Simulation summary

Formula, Space group, Case, Functional, Remark, E_surf [J m-2]
orthorhombic bismuth selenide(001) slab, No. 62, 5.7 Å film, PBE, -, 0.24
Ge1 Pb1 Sn2(11-20) slab, No. 156, 9.2 Å film, LDA, doubtful: it includes the strain energy of another functional's geometry, 0.51